Calculated properties

We ran WC+SOC on CuInSn in #166 and found that its calculated band gap is 0.00 eV.
We ran PBEsol on TiMnCo4Pb2 in #129 and found that its near-Fermi-level density of states (DOS, window half-width ≈ 0.4 eV) is 0.531 states/eV per atom, its electron spin polarization in an energy window around E_F is 19.72 % and its largest atomic spin magnetic moment is 3.374 μ_B.